Computed values

- Mg2Zr7Pt in P4/mmm: DFT-r2SCAN (remark: the magnetic order is undecided) magnetization M 0.15 μ_B/atom
- MgNiFeO4 in Imma: r²SCAN+U maximum magnetic moment on an individual atom 3.92 Bohr magnetons, net magnetization 0.95 T, magnitude of the spin polarisation P at the Fermi energy 100 %, magnetic energy difference ΔE = E_other − EFM (lowest-energy other order) 10 meV per magnetic atom